- polar o-Hf₀.₅Zr₀.₅O₂ with 6.25% of the cations replaced by Si, (111) film at -1% biaxial strain, one quasi-random Hf15Zr15Si2O64 cell, lowest unconstrained path found for polarization reversal in 32 formula units: HSE06 on r2SCAN+rVV10 geometries calculated band gap (at the transition state) 5.68 eV
- wurtzite GaN with Mg on 6.25% of the cation sites and W on 2.08% of the cation sites, stress-free, one quasi-random Ga44Mg3WN48 cell: HSE06 hybrid DFT (remark: this method missed its lab check) calculated band gap (counting any defect levels) 2.72 eV
- layered hexagonal ZnO, held flat, clamped to the wurtzite phase's (0001) plane at -1% biaxial strain: r2SCAN meta-GGA (remark: the same calculation in HSE06 missed its lab check) calculated band gap 1.44 eV
- polar orthorhombic (Pca21) HfO2 with Y on 6.25% of the cation sites, Ce on 3.12% of the cation sites and compensating vacancies on 1.56% of the O sites, stress-free, one quasi-random Hf29Y2CeO63 cell, lowest unconstrained path found for polarization reversal in 32 formula units: HSE06 on r2SCAN+rVV10 geometries (remark: the saddle is unconfirmed) calculated band gap (at the transition state) 3.64 eV
- polar orthorhombic (Pca21) Hf0.5Zr0.5O2 with Ga on 3.12% of the cation sites and Ta on 3.12% of the cation sites, stress-free, one quasi-random Hf15Zr15GaTaO64 cell: HSE06 hybrid DFT (remark: not checked against measurements) calculated band gap (counting any defect levels) 5.37 eV
- α-In₂Se₃-type Ga₂Se₃ monolayer, at +2% biaxial strain, relaxed from a polar start, fourfold metal below and sixfold above: HSE06 on r2SCAN+rVV10 geometries (remark: not checked against measurements; another form is lower than the polar one) calculated band gap 1.70 eV
- Lu-doped wurtzite GaN with Lu on 8.33% of cation sites, stress-free, one quasi-random Ga44Lu4N48 cell, lowest unconstrained path found for polarization reversal in 48 formula units: HSE06 on r2SCAN+rVV10 geometries calculated band gap (at the transition state) 3.04 eV
- Sc/V co-doped tetragonal ZrO₂ (P42/nmc) with 3.12% Sc and 3.12% V on the cation sites, stress-free, one quasi-random Zr30ScVO64 cell: r2SCAN meta-GGA (remark: not checked against measurements) calculated band gap (counting any defect levels) 2.93 eV
- Y-doped wurtzite Al₀.₆₇Sc₀.₃₃N with Y on 2.08% of cation sites, stress-free, one quasi-random Al31Sc16YN48 cell, uniform polarization reversal through the layered hexagonal structure: HSE06 on r2SCAN+rVV10 geometries calculated band gap (at the transition state) 2.76 eV
- (Ta, N)-codoped Pbcn HfO₂ with 6.25% of the cations replaced by Ta and 3.12% of the anions by N, stress-free, one quasi-random Hf30Ta2O62N2 cell: HSE06 on r2SCAN+rVV10 geometries (remark: not checked against measurements) calculated band gap (counting any defect levels) 5.20 eV
- Hf₀.₅Zr₀.₅O₂ (polar orthorhombic Pca2₁) doped with Gd on 12.5% of the cation sublattice and charge-balanced by vacancies on 3.12% of O sites, (111) film at -2% biaxial strain, one quasi-random Hf14Zr14Gd4O62 cell: r2SCAN meta-GGA (remark: not checked against measurements; 4f levels left out) calculated band gap (counting any defect levels) 4.23 eV
- 1L-MoS₂ on polar 1L-Ga₂S₃ (α-In₂Se₃ type), 2×2 on √3×√3 cells, rotated by 30°, the polar layer strained to fit, the polar layer's dipole towards MoS2, which lies on its fourfold side: r2SCAN+rVV10 (remark: not checked against measurements) calculated band gap 1.44 eV
- wurtzite AlN with Sc on 16.7% of the cation sites, (0001) film at -2% biaxial strain, one quasi-random Al40Sc8N48 cell: HSE06 on r2SCAN+rVV10 geometries (remark: this method missed its lab check) calculated band gap (counting any defect levels) 5.42 eV
- anatase-type TiO₂–SnO₂ superlattice with (001) stacking, 3 and 1 cation planes in turn, stress-free, space group P-4m2: DD-PBE0 on r2SCAN+rVV10 geometries (remark: not checked against measurements) calculated band gap 3.66 eV
- Al-doped anatase TiO₂ with 2 Al substituting for Ti and 1 oxygen vacancy per 8 formula units, lowest arrangement found, stress-free, space group P-1: DD-PBE0 on r2SCAN+rVV10 geometries (remark: not checked against measurements; the anatase cell is partly reconstructed; a lower form of the anatase cell exists) calculated band gap 4.48 eV
- O-deficient, Nd-doped monoclinic HfO₂ (P21/c), 6.25% of cation sites holding Nd and 1.56% of O sites empty for charge neutrality, stress-free, one quasi-random Hf30Nd2O63 cell: HSE06 hybrid DFT (remark: not checked against measurements; 4f levels left out) calculated band gap (counting any defect levels) 5.10 eV